According to r2SCAN+rVV10, BaZn2Si2 [I4/mmm] has a volumetric mass density of 5.34 g/cc, a decomposition energy ΔEd (compound minus competing phases) of -21 meV per atom, an atomization energy per atom of 3.42 eV atom⁻¹ and a density of states at the Fermi energy of 0.16 per eV per atom.

At the r2SCAN+rVV10 level, LiTlMgTe2 [I-4m2] shows a volumetric mass density of 5.51 g/cc, a decomposition energy ΔEd (compound minus competing phases) of 26 meV per atom and an atomization energy per atom of 2.98 eV atom⁻¹.